DFT results

When molybdenum incorporated on the gallium sublattice in hexagonal GaN is calculated with r²SCAN (remark: the spin is unsure), the unpaired electrons (charge +3) is 0.0, the unpaired electrons (charge +2) is 1, the unpaired electrons (charge +1) is 2, the local moment on the Mo atom (charge +2, in its PAW sphere) is 0.80 μB and the local moment on the Mo atom (charge +1, in its PAW sphere) is 1.61 μB.
When interstitial Si in alpha-AlF3 (space group R-3c) is calculated with r²SCAN (remark: the spin is unsure; a lower state may be missing), the unpaired electrons (charge +2) is 0.0, the unpaired electrons (charge 0) is 0.0, the unpaired electrons (charge -1) is 1 and the unpaired electrons (charge -2) is 0.0.
When a phosphorus interstitial in CuAu-I GaAlAs$_2$ (an ordered alloy) is calculated with r²SCAN (remark: the spin is unsure; a lower state may be missing), the unpaired electrons (charge +1) is 0.0, the unpaired electrons (charge 0) is 1, the unpaired electrons (charge -1) is 0.0 and the local moment on the P atom (charge 0, in its PAW sphere) is 0.11 μB.
When H on Se's site in cristobalite-like GeSe2 (space group I-42d) is calculated with r2SCAN+rVV10, the unpaired electrons (charge +1) is 0.0, the unpaired electrons (charge 0) is 1, the unpaired electrons (charge -1) is 0.0 and the local moment on the H atom (charge 0, in its PAW sphere) is -0.01 μB.
When a nickel interstitial in 2H-WSe$_2$ is calculated with r2SCAN+rVV10 (remark: a lower state may be missing), the unpaired electrons (charge +1) is 1, the unpaired electrons (charge 0) is 0.0 and the local moment on the Ni atom (charge +1, in its PAW sphere) is 0.43 μB.
We ran r²SCAN on Mo on Ga's site in zinc-blende GaP (space group F-43m) (remark: the spin is unsure) and found that its unpaired electrons (charge +1) is 2, its unpaired electrons (charge 0) is 1, its unpaired electrons (charge -1) is 0.0, its local moment on the Mo atom (charge +1, in its PAW sphere) is 1.59 μB and its local moment on the Mo atom (charge 0, in its PAW sphere) is 0.79 μB.
We ran r²SCAN on a tungsten interstitial in InAl$_7$N$_8$ (space group Cm) (an ordered alloy) (remark: the spin is unsure; a lower state may be missing) and found that its unpaired electrons (charge +6) is 0.0, its unpaired electrons (charge +5) is 1, its unpaired electrons (charge +2) is 2, its unpaired electrons (charge +1) is 1, its unpaired electrons (charge 0) is 0.0 and its local moment on the W atom (charge +5, in its PAW sphere) is 0.65 μB.
We ran r²SCAN on lead incorporated on the zinc sublattice in ZnInGaO$_4$ (space group R3m) and found that its unpaired electrons (charge +2) is 0.0, its unpaired electrons (charge +1) is 1, its unpaired electrons (charge 0) is 0.0 and its local moment on the Pb atom (charge +1, in its PAW sphere) is 0.18 μB.
When platinum incorporated on the indium sublattice in zinc blende InAs (space group F-43m) is calculated with r2SCAN+rVV10 (remark: the spin is unsure), the unpaired electrons (charge +1) is 0.0, the unpaired electrons (charge 0) is 1 and the local moment on the Pt atom (charge 0, in its PAW sphere) is 0.30 μB.
We ran r²SCAN on tungsten incorporated on the copper sublattice in cuprite (Cu$_2$O) (remark: the spin is unsure) and found that its unpaired electrons (charge +1) is 2, its unpaired electrons (charge 0) is 1, its unpaired electrons (charge -1) is 0.0, its local moment on the W atom (charge +1, in its PAW sphere) is 1.18 μB and its local moment on the W atom (charge 0, in its PAW sphere) is 0.60 μB.
We ran r2SCAN+rVV10 on a palladium interstitial in h-BN (remark: the spin is unsure; a lower state may be missing) and found that its unpaired electrons (charge +2) is 2, its unpaired electrons (charge +1) is 1, its unpaired electrons (charge 0) is 0.0, its unpaired electrons (charge -2) is 0.0, its local moment on the Pd atom (charge +2, in its PAW sphere) is 1.00 μB and its local moment on the Pd atom (charge +1, in its PAW sphere) is 0.64 μB.
We ran r²SCAN on Na on Zr's site in HfZrO4 (space group P-1) (an ordered alloy) and found that its unpaired electrons (charge -1) is 0.0, its unpaired electrons (charge -2) is 1 and its unpaired electrons (charge -3) is 0.0.
When strontium incorporated on the carbon sublattice in β-SiC is calculated with r²SCAN, the unpaired electrons (charge +4) is 0.0, the unpaired electrons (charge +3) is 1, the unpaired electrons (charge +2) is 0.0, the unpaired electrons (charge +1) is 1, the local moment on the Sr atom (charge +3, in its PAW sphere) is 0.04 μB and the local moment on the Sr atom (charge +1, in its PAW sphere) is 0.18 μB.
We ran r2SCAN+rVV10 on Ge on Ga's site in zinc-blende GaSb (space group F-43m) and found that its unpaired electrons (charge +1) is 0.0, its unpaired electrons (charge 0) is 1 and its local moment on the Ge atom (charge 0, in its PAW sphere) is 0.12 μB.
We ran r2SCAN+rVV10 on vanadium incorporated on the cadmium sublattice in zinc blende CdTe and found that its unpaired electrons (charge +1) is 2, its unpaired electrons (charge 0) is 3, its local moment on the V atom (charge +1, in its PAW sphere) is 2.07 μB and its local moment on the V atom (charge 0, in its PAW sphere) is 2.55 μB.
When tungsten incorporated on the hafnium sublattice in CdI2-type HfS$_2$ is calculated with r2SCAN+rVV10 (remark: the spin is unsure), the unpaired electrons (charge +2) is 0.0, the unpaired electrons (charge +1) is 1, the unpaired electrons (charge 0) is 2, the unpaired electrons (charge -1) is 3, the local moment on the W atom (charge +1, in its PAW sphere) is 0.79 μB and the local moment on the W atom (charge 0, in its PAW sphere) is 1.45 μB.
When copper incorporated on the gallium sublattice in corundum-type Ga$_2$O$_3$ is calculated with r²SCAN (remark: the spin is unsure), the unpaired electrons (charge +2) is 0.0, the unpaired electrons (charge +1) is 1, the unpaired electrons (charge 0) is 2, the unpaired electrons (charge -1) is 1, the unpaired electrons (charge -2) is 0.0 and the local moment on the Cu atom (charge +1, in its PAW sphere) is 0.48 μB.
We ran r2SCAN+rVV10 on palladium incorporated on the indium sublattice in cubic InP (space group F-43m) (remark: the spin is unsure) and found that its unpaired electrons (charge 0) is 1, its unpaired electrons (charge -2) is 1, its local moment on the Pd atom (charge 0, in its PAW sphere) is 0.32 μB and its local moment on the Pd atom (charge -2, in its PAW sphere) is 0.34 μB.
We ran r2SCAN+rVV10 on tantalum incorporated on the germanium sublattice in alpha-GeTe (space group R3m) (remark: the spin is unsure) and found that its unpaired electrons (charge +3) is 0.0, its unpaired electrons (charge +2) is 1, its unpaired electrons (charge +1) is 2, its local moment on the Ta atom (charge +2, in its PAW sphere) is 0.39 μB and its local moment on the Ta atom (charge +1, in its PAW sphere) is 0.83 μB.
We ran r²SCAN on a chromium interstitial in zinc blende GaAs (remark: a lower state may be missing) and found that its unpaired electrons (charge +1) is 5 and its local moment on the Cr atom (charge +1, in its PAW sphere) is 3.58 μB.
When fluorine incorporated on the oxygen sublattice in HfO$_2$ (space group Pca2$_1$) (on the 4a site with 3 Hf + 1 O neighbours at a mean 2.21 Å) is calculated with r²SCAN, the unpaired electrons (charge +1) is 0.0, the unpaired electrons (charge 0) is 1 and the unpaired electrons (charge -1) is 0.0.
When Sn on Mo's site in 2H-MoSe2 (space group P63/mmc) is calculated with r2SCAN+rVV10 (remark: the spin is unsure), the unpaired electrons (charge +1) is 1, the unpaired electrons (charge 0) is 2, the unpaired electrons (charge -1) is 1, the unpaired electrons (charge -2) is 0.0, the local moment on the Sn atom (charge +1, in its PAW sphere) is 0.00 μB and the local moment on the Sn atom (charge 0, in its PAW sphere) is 0.00 μB.
When a cobalt interstitial in wurtzite CdSe is calculated with r2SCAN+rVV10 (remark: a lower state may be missing), the unpaired electrons (charge +2) is 3, the unpaired electrons (charge +1) is 2, the local moment on the Co atom (charge +2, in its PAW sphere) is 2.35 μB and the local moment on the Co atom (charge +1, in its PAW sphere) is 1.91 μB.
When a magnesium interstitial in alpha-SnO is calculated with r2SCAN+rVV10 (remark: a lower state may be missing), the unpaired electrons (charge +2) is 0.0, the unpaired electrons (charge +1) is 1 and the local moment on the Mg atom (charge +1, in its PAW sphere) is 0.01 μB.
We ran r2SCAN+rVV10 on copper incorporated on the zinc sublattice in zinc blende ZnTe and found that its unpaired electrons (charge 0) is 1, its unpaired electrons (charge -1) is 0.0 and its local moment on the Cu atom (charge 0, in its PAW sphere) is 0.14 μB.
We ran r²SCAN on a potassium interstitial in sapphire (Al$_2$O$_3$) (remark: a lower state may be missing) and found that its unpaired electrons (charge +1) is 0.0 and its unpaired electrons (charge 0) is 1.
When an aluminum interstitial in B1 MgO is calculated with r²SCAN (remark: the spin is unsure; a lower state may be missing), the unpaired electrons (charge +3) is 0.0, the unpaired electrons (charge +2) is 1, the unpaired electrons (charge +1) is 0.0 and the local moment on the Al atom (charge +2, in its PAW sphere) is 0.20 μB.
We ran r2SCAN+rVV10 on interstitial Ti in In4AsP3 (space group P-43m) (an ordered alloy) (remark: the spin is unsure; a lower state may be missing) and found that its unpaired electrons (charge +4) is 0.0, its unpaired electrons (charge +3) is 1, its unpaired electrons (charge +2) is 2, its unpaired electrons (charge +1) is 3, its local moment on the Ti atom (charge +3, in its PAW sphere) is 0.71 μB and its local moment on the Ti atom (charge +2, in its PAW sphere) is 1.25 μB.
When Ru on Zn's site in zinc-blende ZnSe (space group F-43m) is calculated with r²SCAN (remark: the spin is unsure), the unpaired electrons (charge +2) is 0.0, the unpaired electrons (charge +1) is 1, the unpaired electrons (charge -1) is 3, the local moment on the Ru atom (charge +1, in its PAW sphere) is 0.73 μB and the local moment on the Ru atom (charge -1, in its PAW sphere) is 2.26 μB.
When an arsenic interstitial in sinoite (Si$_2$ON$_2$) is calculated with r²SCAN (remark: the spin is unsure; a lower state may be missing), the unpaired electrons (charge +3) is 0.0, the unpaired electrons (charge +2) is 1, the unpaired electrons (charge +1) is 0.0, the unpaired electrons (charge 0) is 1, the unpaired electrons (charge -1) is 0.0 and the unpaired electrons (charge -3) is 0.0.
We ran r²SCAN on carbon incorporated on the aluminum sublattice in cubic AlP and found that its unpaired electrons (charge +1) is 0.0 and its unpaired electrons (charge 0) is 1.
When a zinc interstitial in zinc blende AlSb is calculated with r2SCAN+rVV10 (remark: the spin is unsure; a lower state may be missing), the unpaired electrons (charge +2) is 0.0, the unpaired electrons (charge +1) is 1, the unpaired electrons (charge 0) is 0.0 and the local moment on the Zn atom (charge +1, in its PAW sphere) is 0.21 μB.